Simulation summary

compound & symmetry & theory & remark & result \\
\hline
orthorhombic AuAlTe$_{2}$ & Ibam, orthorhombic & r²SCAN+rVV10 & - & highest phonon frequency 369 cm-1; mean phonon frequency 141 cm-1; Debye temperature of the mean phonon frequency 270 K; widest phonon gap 63 cm-1; zero point energy 26.2 meV/atom; isochoric specific heat at 298 K 0.197 J/(g K) \\
MgGa2Te4 & I-4 & r²SCAN+rVV10 & - & highest phonon frequency 272 cm-1; highest longitudinal phonon frequency at gamma 272 cm-1; mean phonon frequency 137 cm-1; Debye temperature of the mean phonon frequency 264 K; widest phonon gap 32 cm-1; zero point energy 25.6 meV/atom \\
RuSe2 & Pa-3 & r²SCAN & - & highest phonon frequency 304 cm-1; highest longitudinal phonon frequency at gamma 304 cm-1; mean phonon frequency 206 cm-1; Debye temperature of the mean phonon frequency 395 K; widest phonon gap 0 cm-1; zero point energy 38.3 meV/atom \\
orthorhombic Hf$_{5}$Ge$_{4}$ & Pnma, orthorhombic & r²SCAN & - & highest phonon frequency 264 cm-1; mean phonon frequency 152 cm-1; Debye temperature of the mean phonon frequency 291 K; widest phonon gap 15 cm-1; zero point energy 28.3 meV/atom; isochoric specific heat at 298 K 0.180 J/(g K) \\
monoclinic C$_{12}$H$_{8}$MnN$_{2}$O$_{4}$ & C2/c, monoclinic & r²SCAN+rVV10 & - & highest phonon frequency 3251 cm-1; mean phonon frequency 1019 cm-1; Debye temperature of the mean phonon frequency 1955 K; widest phonon gap 1512 cm-1; zero point energy 189.5 meV/atom; isochoric specific heat at 298 K 0.916 J/(g K) \\
monoclinic MnZrTe$_{3}$ & P2$_{1}$/m, monoclinic & r²SCAN+rVV10 & may be too low, without LO-TO splitting & highest phonon frequency 206 cm-1 \\
cubic Sc$_{3}$ZnN & Pm$\bar{3}$m, cubic & r²SCAN & has imaginary modes; may be too low, without LO-TO splitting & highest phonon frequency 534 cm-1 \\
Y5Co2O12 & P1 & r²SCAN+U & - & highest phonon frequency 701 cm-1; highest longitudinal phonon frequency at gamma 669 cm-1; mean phonon frequency 361 cm-1; Debye temperature of the mean phonon frequency 693 K; widest phonon gap 0 cm-1; zero point energy 67.2 meV/atom \\
K4CoO4 & P42/nmc & r²SCAN+U & - & highest phonon frequency 658 cm-1; mean phonon frequency 241 cm-1; Debye temperature of the mean phonon frequency 462 K; widest phonon gap 235 cm-1; zero point energy 44.8 meV/atom; isochoric specific heat at 298 K 0.698 J/(g K) \\
monoclinic Ti$_{3}$Nb$_{2}$C$_{4}$ & C2/m, monoclinic & r²SCAN & - & highest phonon frequency 705 cm-1; mean phonon frequency 411 cm-1; Debye temperature of the mean phonon frequency 788 K; widest phonon gap 114 cm-1; zero point energy 76.4 meV/atom; isochoric specific heat at 298 K 0.426 J/(g K) \\
chalcomenite (CuSeO$_{3}$·2H$_{2}$O) & - & r²SCAN & - & highest phonon frequency 3640 cm-1; highest longitudinal phonon frequency at gamma 3640 cm-1; mean phonon frequency 843 cm-1; Debye temperature of the mean phonon frequency 1617 K; widest phonon gap 1370 cm-1; zero point energy 156.8 meV/atom \\
monoclinic MgZn$_{2}$O$_{3}$ & Cc, monoclinic & r²SCAN & - & highest phonon frequency 637 cm-1; highest longitudinal phonon frequency at gamma 637 cm-1; mean phonon frequency 348 cm-1; Debye temperature of the mean phonon frequency 668 K; widest phonon gap 36 cm-1; zero point energy 64.7 meV/atom \\